Simulation summary

With r2SCAN-D4/SMD//B3LYP-D4 with no outer waters, we obtain for the aqueous conversion of [Pb(HO2)(H2O2)(OH)] (distorted trigonal pyramidal, singlet, ligand bound by 1 O and 1 OH, protonated at O ×2 and coordinated O) to [Pb(HO2)2(H2O)2] (seesaw, singlet, ligand bound by 2 O, protonated at O ×2) (balanced by liquid water; ligand, in any protonation state: peroxide) (remark: not checked against measurements) a standard Gibbs energy change at 25 °C of 4.9 kJ/mol. Calculations on the aqueous conversion of [Ce(C2H5O7P2)(OH)(H2O)5]⁻ (square antiprismatic, doublet, ligand bound by 2 phosphoryl O, protonated at alcohol O and phosphoryl O) to [Ce(C2H5O7P2)(OH)(H2O)4]⁻ (capped octahedral, doublet, ligand bound by 2 phosphoryl O, protonated at alcohol O and phosphoryl O) (balanced by liquid water; ligand, in any protonation state: 1-hydroxyethane-1,1-diphosphonate) with ωB97M-V/SMD//B3LYP-D4 with no outer waters (remark: not checked against measurements) yield a standard Gibbs energy change at 25 °C of 2.7 kJ/mol. Calculations on the aqueous conversion of [Co(C2H6O7P2)(H2O)4] (octahedral, quartet, ligand bound by 2 phosphoryl O, protonated at alcohol O and phosphoryl O ×2) to [Co(C2H6O7P2)(H2O)3] (octahedral, quartet, ligand bound by 1 alcohol OH and 2 phosphoryl O, protonated at coordinated alcohol O and phosphoryl O ×2) (balanced by liquid water; ligand, in any protonation state: 1-hydroxyethane-1,1-diphosphonate) with LC-ωPBE-D3(BJ)/SMD//B3LYP-D4 with no outer waters (remark: not checked against measurements) yield a standard Gibbs energy change at 25 °C of -1.2 kJ/mol. Calculations on the aqueous conversion of [Ti(C8H5O4)(OH)3(H2O)2] (distorted octahedral, singlet, ligand bound by 1 carboxyl O, protonated at carboxyl O) to [Ti(C8H5O4)(OH)3(H2O)] (octahedral, singlet, ligand bound by 2 carboxyl O, protonated at carboxyl O) (balanced by liquid water; ligand, in any protonation state: phthalate) with PBE0-D3(BJ)/SMD//B3LYP-D4 with no outer waters (remark: not checked against measurements) yield a standard Gibbs energy change at 25 °C of -7.0 kJ/mol. Calculations on the aqueous conversion of [Ag(CH2N5)(H2O)] (linear, singlet, ligand bound by 1 ring N) to [Ag(CH2N5)(H2O)2] (T-shaped, singlet, ligand bound by 1 ring N) (balanced by liquid water; ligand, in any protonation state: 5-aminotetrazolate) with ωB97M-V/SMD//B3LYP-D4 with 12 explicit outer waters and a learned potential's vibrations (remark: not checked against measurements; unsure by about 10 kJ/mol) yield a standard Gibbs energy change at 25 °C of 2.0 kJ/mol. Calculations on the aqueous conversion of [BiCl3(H2O)3] (octahedral, singlet) to [BiCl3(H2O)2] (square pyramidal, singlet) (balanced by liquid water) with ωB97M-V/SMD//B3LYP-D4 with no outer waters (remark: not checked against measurements) yield a standard Gibbs energy change at 25 °C of -11.0 kJ/mol. Calculations on the aqueous conversion of [Ga(C2H3O2)(OH)(H2O)4]⁺ (octahedral, singlet, ligand bound by 1 carboxyl O) to [Ga(C2H3O2)(OH)(H2O)3]⁺ (octahedral, singlet, ligand bound by 2 carboxyl O) (balanced by liquid water; ligand, in any protonation state: acetate) with LC-ωPBE-D3(BJ)/SMD//B3LYP-D4 with no outer waters (remark: not checked against measurements) yield a standard Gibbs energy change at 25 °C of -2.2 kJ/mol. Calculations on the aqueous conversion of [WO2(C6H6O7)(OH)]⁻ (distorted octahedral, singlet, ligand bound by 1 alcohol O and 2 carboxyl O, protonated at carboxyl O ×2) to [WO(C6H5O7)(OH)2]⁻ (octahedral, singlet, ligand bound by 1 alcohol O and 2 carboxyl O, protonated at carboxyl O) (balanced by liquid water; ligand, in any protonation state: citrate) with PBE0-D3(BJ)/SMD//B3LYP-D4 with no outer waters (remark: not checked against measurements) yield a standard Gibbs energy change at 25 °C of -10.3 kJ/mol.